Calculated properties

- (1 1 1) Ba3Ge5 surface in Cmcm, no. 63: RPBE ΔE_O (RPBE) -0.93 eV, ΔE_ads(CO) at the RPBE level -0.40 eV, RPBE-calculated ΔE_ads(O) − ΔE_ads(CO) -0.53 eV
- (2 1 0) MnFeGa surface in Pnma, no. 62: r2SCAN (remark: on (210), next to Fe and Mn) r2SCAN dissociative adsorption energy of H2O (adjacent fragments) -1.39 eV